At the HSE level, tetragonal Na3BiS4 in I-42m, tetragonal shows a m_e* of 0.63 mₑ. According to HSE, Zn3PI3 in Pm has a calculated bandgap energy of 3.03 eV. At the GGA-PBEsol level, tetragonal BaCa2LaAu in P4/mmm, tetragonal shows a C33 of 69.30 GPa, a C44 of 11.80 GPa, a ħω_p (directional average) of 2.529 eV, an unscreened plasma energy in the basal plane of 2.323 eV, a c-axis Drude plasma frequency of 2.897 eV and a (ρλ)_avg over directions of 24.19 10⁻¹⁶ Ω m². According to r²SCAN, hexagonal SrPt3Cu2 in P6/mmm, hexagonal has a ħω_p (directional average) of 3.909 eV, an unscreened plasma energy in the basal plane of 3.890 eV, a c-axis Drude plasma frequency of 3.945 eV, a (ρλ)_avg over directions of 18.28 10⁻¹⁶ Ω m², an in-plane ρλ product of 17.65 10⁻¹⁶ Ω m² and a product of resistivity and electron mean free path along the c direction of 19.67 10⁻¹⁶ Ω m². At the GGA-PBEsol level, Ti4AuC2S in P-6m2 (remark: without LO-TO splitting) shows a maximum zone-center phonon frequency (no LO-TO splitting) of 630 1/cm. At the HSE level, rhombohedral Zn2HfSiO6 in R3, rhombohedral shows a calculated bandgap energy of 5.38 eV. According to HSE06+D3, monoclinic HfZrS4 in P2/m, monoclinic (uniaxially strained by -2% along [010]) has a distance from Zr to its farthest first-shell neighbor of 2.563 Å and an average transverse strain of 0.416 %. At the LDA level, tetragonal LaY3O4Br2I2 in I4mm, tetragonal shows an atomic volume of 21.1 Å^3/atom. At the r²SCAN level, monoclinic La3YO8 in Cm, monoclinic shows an atomic volume of 14.8 Å^3/atom. According to HSE, Al5P3AsSb in R3m has an atomic volume of 22.6 Å^3/atom. At the GGA-PBEsol level, rhombohedral Ga4AlPAs4 in R3m, rhombohedral shows a ΔE_f of -0.35 eV atom⁻¹. At the HSE level, SiPtO4 in I41md shows a ΔE_f of -1.58 eV atom⁻¹. At the r²SCAN level, trigonal Cd5Hg3S8 in P3m1, trigonal shows an atomic volume of 25.6 Å^3/atom. According to r²SCAN, hexagonal HgP2 in P6_3/mmc, hexagonal (remark: doubtful: it relaxed to a cell whose proportions differ from the given one's by over 8%) has a softest optical mode frequency at q = 0 (negative if unstable) of 12.03 1/cm. At the PET-OMat-S (machine-learned potential) level, monoclinic PbMgSSe in C2/m, monoclinic shows a ΔE_f of -0.86 eV atom⁻¹. According to LDA, rhombohedral MoBr6 in R-3, rhombohedral (external pressure of 2 GPa) (remark: without LO-TO splitting) has a maximum zone-center phonon frequency (no LO-TO splitting) of 239 1/cm.